6-layer WSe2 with AbA BcB AbA BcB CaC BcB stacking, stacking listed bottom to top, anions in uppercase
functional: r2SCAN+rVV10
remark: not checked against measurements
layer 5 character of the conduction-band minimum (bottom layer = 1): 8 %
layer 6 character of the conduction-band minimum (bottom layer = 1): 2 %